1. MgAl2SiSb4 (I-4), interstitial H: the study of a defect (r²SCAN+rVV10, against HSE06's band edges) defect's formation energy in mid-gap, under the growth that favours it 1.63 eV
2. (100)-oriented orthorhombic HfO₄Sn surface (Pmma): r²SCAN ionization potential 7.53 eV
3. cubic Mg₄N₂Te (Fd-3m): r²SCAN+rVV10 magnetic moment 0.00 μB/atom
4. monoclinic ordered In₀.₅Al₀.₅I₂ (P2₁/m): HSE06 calculated band gap 3.45 eV